Relaxed structures from a DFT study of interstitial He at the Lomer edge dislocation in Si (Fd-3m)

They can include metastable forms and reference structures, such as a clean host or a free molecule. Learned potentials proposed many of the starting structures, and made any amorphous part.

The defect in the dipole's cell (HeSi560), relaxed in r2SCAN:
561
Lattice="19.118 -19.3038 -1.9265 19.1181 19.3038 1.9234 0 0 15.3992" pbc="T T T"
Si 19.196 -17.249 -0.002
Si 21.214 -15.867 -0.002
Si 17.387 -15.843 -0.002
Si 15.894 -11.679 -0.001
Si 19.627 -11.74 -0.002
Si 23.468 -11.734 -0.003
Si 12.126 -11.555 -0.002
Si 25.448 -10.37 -0.003
Si 10.194 -10.291 -0.001
Si 14.049 -10.292 -0.001
Si 17.783 -10.318 -0.001
Si 21.55 -10.346 -0.003
Si 8.273 -6.472 -0.001
Si 12.115 -6.471 -0.001
Si 15.825 -6.309 -0.001
Si 19.53 -6.194 -0.002
Si 23.395 -6.168 -0.003
Si 27.347 -6.042 -0.005
Si 31.278 -6.042 -0.005
Si 10.193 -5.238 -0.001
Si 6.49 -5.022 -0.001
Si 13.897 -5.022 -0.001
Si 17.577 -4.815 -0.002
Si 21.394 -4.806 -0.002
Si 25.286 -4.741 -0.004
Si 33.338 -4.742 -0.004
Si 29.312 -4.59 -0.009
Si 9.003 -1.244 -0.001
Si 11.384 -1.244 -0.001
Si 5.41 -0.765 0
Si 14.976 -0.764 -0.002
Si 1.538 -0.709 -0.001
Si 18.849 -0.709 -0.002
Si 22.724 -0.666 -0.002
Si 35.9 -0.665 -0.004
Si 26.674 -0.542 -0.001
Si 31.95 -0.542 -0.001
Si 18.847 -18.593 1.923
Si 17.578 -14.486 1.923
Si 21.393 -14.497 1.923
Si 19.53 -13.108 1.923
Si 23.395 -13.136 1.922
Si 15.826 -12.992 1.923
Si 10.194 -9.01 1.924
Si 14.05 -9.008 1.923
Si 17.783 -8.983 1.923
Si 21.55 -8.955 1.922
Si 25.447 -8.936 1.923
Si 29.312 -8.928 1.922
Si 8.262 -7.746 1.924
Si 12.126 -7.746 1.924
Si 15.893 -7.621 1.923
Si 19.627 -7.561 1.923
Si 23.468 -7.569 1.922
Si 27.374 -7.487 1.922
Si 10.194 -3.992 1.924
Si 6.583 -3.721 1.924
Si 13.804 -3.721 1.924
Si 17.387 -3.459 1.923
Si 21.213 -3.436 1.923
Si 25.152 -3.346 1.922
Si 33.472 -3.347 1.923
Si 29.312 -3.155 1.923
Si 8.505 -2.477 1.924
Si 11.882 -2.478 1.924
Si 4.986 -2.098 1.925
Si 15.4 -2.097 1.923
Si 19.196 -2.052 1.923
Si 23.052 -2.019 1.923
Si 35.572 -2.019 1.922
Si 27.05 -1.914 1.923
Si 31.573 -1.915 1.923
He 29.311 -0.303 1.923
Si 7.938 1.895 1.924
Si 12.449 1.895 1.924
Si 3.937 2.021 1.924
Si 16.451 2.022 1.923
Si 20.309 2.055 1.923
Si 24.106 2.099 1.923
Si 34.518 2.1 1.922
Si 27.626 2.479 1.922
Si 30.997 2.478 1.923
Si 10.193 3.11 1.924
Si 6.043 3.343 1.924
Si 14.344 3.342 1.924
Si 18.291 3.437 1.924
Si 22.119 3.461 1.924
Si 25.703 3.723 1.923
Si 32.92 3.722 1.922
Si 29.312 3.996 1.922
Si 8.257 7.483 1.924
Si 12.131 7.483 1.924
Si 16.037 7.569 1.924
Si 19.879 7.563 1.923
Si 23.612 7.625 1.923
Si 27.38 7.748 1.923
Si 10.194 8.926 1.924
Si 14.057 8.933 1.923
Si 17.955 8.957 1.924
Si 21.722 8.986 1.923
Si 25.456 9.011 1.923
Si 23.68 12.995 1.923
Si 16.111 13.136 1.923
Si 19.975 13.11 1.923
Si 18.112 14.498 1.923
Si 21.927 14.488 1.923
Si 19.197 -17.249 3.848
Si 21.215 -15.867 3.848
Si 17.388 -15.843 3.848
Si 15.893 -11.679 3.848
Si 19.627 -11.74 3.848
Si 23.468 -11.734 3.847
Si 12.126 -11.554 3.848
Si 25.447 -10.37 3.848
Si 10.194 -10.29 3.849
Si 14.05 -10.292 3.848
Si 17.783 -10.318 3.848
Si 21.55 -10.346 3.847
Si 8.273 -6.471 3.849
Si 12.114 -6.471 3.849
Si 15.825 -6.309 3.848
Si 19.53 -6.194 3.848
Si 23.395 -6.168 3.848
Si 27.346 -6.042 3.85
Si 31.277 -6.042 3.85
Si 10.193 -5.237 3.849
Si 6.49 -5.022 3.849
Si 13.897 -5.022 3.849
Si 17.577 -4.815 3.848
Si 21.394 -4.806 3.848
Si 25.286 -4.741 3.849
Si 33.337 -4.742 3.849
Si 9.003 -1.244 3.849
Si 11.384 -1.244 3.849
Si 5.41 -0.765 3.849
Si 14.976 -0.764 3.848
Si 1.538 -0.709 3.849
Si 18.849 -0.709 3.848
Si 22.724 -0.666 3.848
Si 35.9 -0.665 3.847
Si 26.673 -0.542 3.846
Si 31.95 -0.542 3.846
Si 7.545 0.545 3.849
Si 12.841 0.545 3.849
Si 3.602 0.668 3.849
Si 16.784 0.669 3.848
Si 20.658 0.712 3.848
Si 24.534 0.766 3.847
Si 34.09 0.766 3.846
Si 10.193 4.572 3.849
Si 6.169 4.74 3.849
Si 14.218 4.74 3.849
Si 18.112 4.808 3.848
Si 21.929 4.817 3.848
Si 25.608 5.026 3.847
Si 33.016 5.025 3.846
Si 29.312 5.241 3.848
Si 8.231 6.035 3.849
Si 12.156 6.035 3.849
Si 16.11 6.167 3.849
Si 19.976 6.196 3.848
Si 23.68 6.313 3.847
Si 27.391 6.474 3.848
Si 31.233 6.475 3.847
Si 17.955 10.347 3.849
Si 21.723 10.322 3.848
Si 25.456 10.295 3.848
Si 14.058 10.368 3.848
Si 16.037 11.734 3.849
Si 19.878 11.743 3.848
Si 23.612 11.683 3.848
Si 12.132 11.817 3.849
Si 22.118 15.844 3.848
Si 18.293 15.869 3.848
Si 20.309 17.251 3.848
Si 29.312 -4.591 3.854
Si 28.116 1.267 3.871
Si 30.505 1.266 3.872
Si 18.847 -18.593 5.773
Si 17.578 -14.486 5.773
Si 21.394 -14.497 5.773
Si 19.53 -13.108 5.773
Si 23.395 -13.136 5.772
Si 15.828 -12.989 5.775
Si 10.194 -9.01 5.773
Si 14.05 -9.007 5.773
Si 17.783 -8.982 5.773
Si 21.55 -8.955 5.773
Si 25.447 -8.936 5.774
Si 29.312 -8.928 5.773
Si 8.261 -7.746 5.774
Si 12.126 -7.745 5.773
Si 15.894 -7.621 5.773
Si 19.627 -7.561 5.772
Si 23.468 -7.57 5.773
Si 27.373 -7.487 5.775
Si 10.193 -3.992 5.774
Si 6.583 -3.721 5.774
Si 13.805 -3.721 5.773
Si 17.388 -3.459 5.773
Si 21.215 -3.435 5.773
Si 25.163 -3.341 5.772
Si 33.462 -3.341 5.772
Si 29.312 -3.113 5.771
Si 8.505 -2.477 5.774
Si 11.882 -2.478 5.774
Si 4.986 -2.098 5.774
Si 15.401 -2.097 5.773
Si 19.198 -2.053 5.773
Si 23.056 -2.02 5.773
Si 35.567 -2.02 5.772
Si 27.058 -1.894 5.771
Si 31.566 -1.894 5.771
Si 7.938 1.895 5.774
Si 12.448 1.895 5.774
Si 3.937 2.021 5.774
Si 16.451 2.022 5.773
Si 20.308 2.055 5.773
Si 24.105 2.099 5.772
Si 34.519 2.1 5.771
Si 27.616 2.494 5.787
Si 31.007 2.493 5.788
Si 10.193 3.11 5.774
Si 6.043 3.343 5.774
Si 14.343 3.342 5.774
Si 18.291 3.437 5.773
Si 22.118 3.461 5.773
Si 25.693 3.732 5.777
Si 32.93 3.731 5.776
Si 29.312 4 5.777
Si 8.257 7.483 5.774
Si 12.131 7.483 5.774
Si 16.037 7.569 5.774
Si 19.879 7.563 5.773
Si 23.612 7.625 5.772
Si 27.38 7.75 5.773
Si 10.193 8.926 5.774
Si 14.057 8.933 5.774
Si 17.955 8.957 5.774
Si 21.723 8.986 5.772
Si 25.456 9.012 5.773
Si 23.68 12.995 5.772
Si 16.111 13.136 5.774
Si 19.975 13.11 5.773
Si 18.111 14.498 5.773
Si 21.927 14.489 5.773
Si 19.197 -17.25 7.698
Si 21.214 -15.867 7.697
Si 17.388 -15.842 7.698
Si 15.896 -11.676 7.698
Si 19.627 -11.74 7.698
Si 23.468 -11.734 7.697
Si 12.127 -11.551 7.698
Si 25.447 -10.371 7.698
Si 10.194 -10.289 7.699
Si 14.051 -10.29 7.698
Si 17.785 -10.316 7.698
Si 21.55 -10.346 7.697
Si 8.273 -6.471 7.699
Si 12.115 -6.471 7.698
Si 15.826 -6.309 7.698
Si 19.53 -6.194 7.698
Si 23.396 -6.166 7.697
Si 27.35 -6.035 7.697
Si 31.274 -6.036 7.697
Si 10.193 -5.238 7.699
Si 6.49 -5.022 7.699
Si 13.898 -5.022 7.698
Si 17.578 -4.815 7.698
Si 21.394 -4.806 7.698
Si 25.288 -4.739 7.697
Si 33.336 -4.74 7.697
Si 29.312 -4.572 7.697
Si 9.003 -1.244 7.698
Si 11.384 -1.244 7.699
Si 5.41 -0.765 7.699
Si 14.976 -0.765 7.698
Si 1.539 -0.709 7.699
Si 18.849 -0.709 7.698
Si 22.723 -0.667 7.698
Si 35.901 -0.666 7.696
Si 26.665 -0.543 7.697
Si 31.959 -0.543 7.697
Si 7.545 0.545 7.699
Si 12.841 0.545 7.699
Si 3.603 0.668 7.699
Si 16.784 0.668 7.698
Si 20.658 0.711 7.698
Si 24.53 0.767 7.698
Si 34.094 0.767 7.696
Si 28.121 1.248 7.7
Si 30.503 1.247 7.701
Si 10.193 4.572 7.699
Si 6.169 4.74 7.699
Si 14.218 4.74 7.699
Si 18.112 4.808 7.698
Si 21.928 4.818 7.698
Si 25.604 5.03 7.701
Si 33.019 5.03 7.7
Si 29.312 5.247 7.7
Si 8.231 6.035 7.699
Si 12.156 6.035 7.699
Si 16.11 6.167 7.699
Si 19.976 6.196 7.698
Si 23.677 6.316 7.699
Si 27.389 6.477 7.699
Si 31.234 6.477 7.698
Si 17.956 10.347 7.699
Si 21.722 10.323 7.697
Si 25.455 10.296 7.697
Si 14.059 10.368 7.7
Si 16.038 11.734 7.699
Si 19.878 11.743 7.698
Si 23.612 11.683 7.697
Si 12.132 11.817 7.701
Si 22.117 15.844 7.698
Si 18.29 15.869 7.698
Si 20.307 17.251 7.698
Si 18.847 -18.593 9.623
Si 17.578 -14.486 9.623
Si 21.394 -14.497 9.622
Si 19.53 -13.108 9.623
Si 23.394 -13.137 9.622
Si 15.828 -12.989 9.622
Si 10.194 -9.01 9.624
Si 14.05 -9.007 9.624
Si 17.783 -8.982 9.624
Si 21.55 -8.955 9.622
Si 25.448 -8.934 9.622
Si 29.312 -8.927 9.622
Si 8.261 -7.746 9.624
Si 12.126 -7.745 9.624
Si 15.894 -7.621 9.624
Si 19.627 -7.56 9.623
Si 23.469 -7.569 9.622
Si 27.375 -7.483 9.622
Si 10.193 -3.992 9.624
Si 6.583 -3.721 9.624
Si 13.805 -3.721 9.623
Si 17.388 -3.459 9.623
Si 21.215 -3.435 9.622
Si 25.163 -3.341 9.622
Si 33.462 -3.341 9.622
Si 29.312 -3.11 9.622
Si 8.505 -2.477 9.623
Si 11.882 -2.478 9.624
Si 4.986 -2.098 9.624
Si 15.401 -2.097 9.623
Si 19.198 -2.053 9.623
Si 23.056 -2.019 9.623
Si 35.568 -2.019 9.622
Si 27.058 -1.893 9.622
Si 31.567 -1.893 9.622
Si 7.938 1.895 9.624
Si 12.448 1.895 9.623
Si 3.937 2.021 9.624
Si 16.451 2.022 9.623
Si 20.309 2.055 9.623
Si 24.105 2.1 9.623
Si 34.52 2.1 9.621
Si 27.623 2.483 9.622
Si 31.001 2.482 9.623
Si 10.193 3.11 9.623
Si 6.043 3.342 9.623
Si 14.344 3.342 9.624
Si 18.291 3.437 9.623
Si 22.118 3.461 9.623
Si 25.699 3.725 9.623
Si 32.924 3.724 9.622
Si 29.312 3.997 9.622
Si 8.257 7.483 9.624
Si 12.131 7.483 9.624
Si 16.037 7.569 9.624
Si 19.879 7.564 9.623
Si 23.609 7.629 9.622
Si 27.379 7.752 9.622
Si 10.194 8.926 9.624
Si 14.058 8.933 9.624
Si 17.955 8.956 9.624
Si 21.721 8.989 9.623
Si 25.454 9.014 9.623
Si 23.68 12.995 9.622
Si 16.11 13.137 9.624
Si 19.975 13.11 9.623
Si 18.111 14.498 9.623
Si 21.927 14.488 9.623
Si 19.197 -17.249 11.548
Si 21.214 -15.867 11.547
Si 17.388 -15.843 11.548
Si 15.893 -11.679 11.549
Si 19.627 -11.74 11.547
Si 23.467 -11.734 11.546
Si 12.126 -11.554 11.548
Si 25.447 -10.371 11.546
Si 10.194 -10.29 11.548
Si 14.05 -10.292 11.548
Si 17.783 -10.318 11.548
Si 21.55 -10.346 11.547
Si 8.273 -6.471 11.549
Si 12.115 -6.471 11.549
Si 15.826 -6.309 11.548
Si 19.53 -6.193 11.548
Si 23.396 -6.166 11.547
Si 27.35 -6.035 11.547
Si 31.274 -6.035 11.547
Si 10.193 -5.237 11.549
Si 6.49 -5.022 11.549
Si 13.898 -5.022 11.548
Si 17.578 -4.815 11.548
Si 21.394 -4.806 11.547
Si 25.288 -4.739 11.547
Si 33.336 -4.739 11.547
Si 29.312 -4.572 11.547
Si 9.003 -1.244 11.548
Si 11.384 -1.244 11.549
Si 5.41 -0.765 11.549
Si 14.976 -0.764 11.548
Si 1.539 -0.709 11.549
Si 18.849 -0.709 11.548
Si 22.723 -0.666 11.548
Si 35.902 -0.666 11.546
Si 26.666 -0.543 11.548
Si 31.959 -0.543 11.547
Si 7.545 0.545 11.549
Si 12.841 0.545 11.548
Si 3.603 0.668 11.549
Si 16.784 0.668 11.548
Si 20.658 0.711 11.548
Si 24.53 0.767 11.548
Si 34.094 0.767 11.547
Si 28.121 1.248 11.544
Si 30.503 1.248 11.545
Si 10.193 4.572 11.548
Si 6.169 4.74 11.548
Si 14.218 4.74 11.549
Si 18.112 4.807 11.548
Si 21.928 4.817 11.548
Si 25.604 5.03 11.544
Si 33.019 5.03 11.543
Si 29.313 5.247 11.544
Si 8.231 6.035 11.548
Si 12.156 6.035 11.548
Si 16.11 6.167 11.548
Si 19.976 6.196 11.548
Si 23.677 6.315 11.546
Si 27.39 6.477 11.546
Si 31.235 6.478 11.545
Si 17.955 10.348 11.548
Si 21.722 10.323 11.548
Si 25.455 10.296 11.548
Si 14.057 10.369 11.548
Si 16.037 11.734 11.548
Si 19.877 11.743 11.548
Si 23.612 11.683 11.548
Si 12.131 11.821 11.548
Si 22.117 15.844 11.548
Si 18.29 15.869 11.548
Si 20.308 17.251 11.548
Si 18.846 -18.593 13.473
Si 17.578 -14.486 13.473
Si 21.393 -14.497 13.472
Si 19.53 -13.108 13.472
Si 23.395 -13.136 13.472
Si 15.826 -12.992 13.474
Si 10.194 -9.01 13.473
Si 14.05 -9.008 13.473
Si 17.783 -8.983 13.473
Si 21.55 -8.955 13.472
Si 25.447 -8.936 13.471
Si 29.312 -8.928 13.471
Si 8.261 -7.746 13.474
Si 12.125 -7.746 13.473
Si 15.893 -7.621 13.473
Si 19.627 -7.561 13.472
Si 23.468 -7.57 13.471
Si 27.373 -7.487 13.47
Si 10.193 -3.992 13.474
Si 6.583 -3.721 13.474
Si 13.805 -3.721 13.473
Si 17.388 -3.459 13.473
Si 21.215 -3.435 13.472
Si 25.163 -3.341 13.472
Si 33.461 -3.341 13.472
Si 29.312 -3.113 13.474
Si 8.505 -2.477 13.473
Si 11.882 -2.478 13.474
Si 4.986 -2.098 13.474
Si 15.401 -2.097 13.473
Si 19.198 -2.052 13.473
Si 23.056 -2.02 13.473
Si 35.567 -2.02 13.471
Si 27.058 -1.894 13.473
Si 31.566 -1.894 13.473
Si 7.938 1.895 13.473
Si 12.448 1.895 13.473
Si 3.937 2.021 13.474
Si 16.451 2.022 13.473
Si 20.309 2.055 13.473
Si 24.106 2.099 13.474
Si 34.519 2.1 13.472
Si 27.616 2.494 13.457
Si 31.008 2.493 13.458
Si 10.193 3.11 13.473
Si 6.043 3.342 13.473
Si 14.343 3.342 13.473
Si 18.291 3.437 13.473
Si 22.118 3.461 13.473
Si 25.693 3.732 13.469
Si 32.93 3.731 13.468
Si 29.312 4 13.467
Si 8.257 7.483 13.473
Si 12.131 7.483 13.473
Si 16.038 7.569 13.473
Si 19.879 7.563 13.473
Si 23.612 7.625 13.473
Si 27.38 7.75 13.472
Si 10.193 8.926 13.473
Si 14.058 8.933 13.472
Si 17.955 8.956 13.473
Si 21.723 8.986 13.473
Si 25.456 9.012 13.472
Si 23.68 12.995 13.473
Si 16.11 13.137 13.473
Si 19.975 13.11 13.473
Si 18.111 14.498 13.473
Si 21.927 14.489 13.473
Si 7.545 0.545 15.398
Si 12.841 0.545 15.398
Si 3.602 0.668 15.399
Si 16.785 0.669 15.398
Si 20.659 0.712 15.397
Si 24.534 0.766 15.399
Si 34.09 0.766 15.397
Si 28.117 1.267 15.373
Si 30.506 1.266 15.374
Si 10.193 4.572 15.398
Si 6.169 4.74 15.398
Si 14.218 4.74 15.398
Si 18.112 4.808 15.398
Si 21.929 4.817 15.398
Si 25.608 5.026 15.398
Si 33.016 5.025 15.398
Si 29.312 5.241 15.396
Si 8.231 6.035 15.398
Si 12.156 6.035 15.398
Si 16.11 6.167 15.398
Si 19.976 6.196 15.398
Si 23.68 6.313 15.398
Si 27.391 6.475 15.397
Si 31.233 6.475 15.396
Si 17.956 10.347 15.398
Si 21.723 10.322 15.397
Si 25.456 10.295 15.397
Si 14.059 10.368 15.397
Si 16.038 11.734 15.398
Si 19.878 11.743 15.398
Si 23.612 11.683 15.397
Si 12.132 11.817 15.396
Si 22.117 15.845 15.398
Si 18.29 15.869 15.398
Si 20.307 17.251 15.398
